Calculated properties

| Crystal | Case | Method | Remark | Result |
|---|---|---|---|---|
| bare Pt(111) slab | surface Pt atom (bonded to H and 9 Pt; level with the adsorbate-free surface's top heavy atom; one of 3 alike) beside the adsorbed product of the step SiHMe3 → SiMe3* + H*, coverage 0.94 × 10¹⁴ cm⁻² | RPBE ΔSCF on r²SCAN+rVV10 geometries | its lab check passed, but had no case like this; the program warned about the relaxation's electronic state; the product may have lower forms | binding energy of the Pt 4f7/2 photoemission line (zero at the Fermi level, calibrated using one measured line) 70.84 eV; ΔE_B(Pt 4f7/2) relative to the substrate line -0.22 eV |
| Si(111) with a single hydrogen atom chemisorbed on each first-layer silicon atom | etch step (*Si)3Si• + XeF2(g) → (*Si)3SiF + XeF(g) (the dangling bond taking F from XeF2), 1.15 nm² slab model | RPBE//r²SCAN+rVV10 | r2SCAN+rVV10 missed its lab check on barriers; no saddle was found; other bonds change too; semilocal DFT tends to lower or remove radicals' barriers | ΔE_overall (maximum of later-state minus earlier-state energy, incl. desorption) 2.20 eV |
| aqueous oxidation of the Si-H bond of Si(OSiH3)2(SiH3)-H (a cluster model of silicon's native oxide) by peracetic acid with HF | 3 additional explicit water molecules, 1 M preassociated etchant, stepwise oxidation | ωB97M-V/SMD//B3LYP-D4 | this method missed its lab check | Gibbs energy change ΔG for forming the prereaction complex from the separated reactants at 25 °C 27.6 kJ/mol; ΔG_TS1 referenced to the separate reactants (Si–O bond making and H transfer, T = 25 °C) 66.4 kJ/mol; relative Gibbs energy of the intermediate adduct (25 °C, separated reactants taken as zero) 64.9 kJ/mol; ΔG of TS2 relative to the separated reactants (H–O formation, Si–H and O–O cleavage, 2 H transfers, 25 °C) 105.0 kJ/mol; product-complex free energy at 25 °C, referenced to the free reactants -437.8 kJ/mol |
| SiMe2(NMe2)2 adsorbed on α-cristobalite SiO2(101) with 4.9 F per nm² | molecular adsorbate, areal density 0.61 nm⁻² | r²SCAN+rVV10 | not checked against measurements | adsorption energy, defined as E(adsorbate/surface) − E(surface) − E(free adsorbate) -0.59 eV |